First-principles data

When a Ga atom (with a share of the trapped electrons; neighbours O at 1.85, 1.93 and 1.97 Å; nearest metal Zn at 2.42 Å; 1.53 Å from the defect) at an O vacancy (charge 0; the missing O was bonded to 1 Ga and 3 Zn; nearest metals Ga at 1.5 Å, Zn at 1.5 Å, Zn at 2.6 Å, Zn at 2.7 Å and Ga at 3.6 Å) in amorphous InGaZnO₄ is calculated with DFT-r2SCAN (remark: such values missed their lab check; a learned potential made the glass), the ⁷¹Ga quadrupole coupling C_Q (eQV_zz/h) is -30.0 MHz and the EFG asymmetry parameter η is 0.53.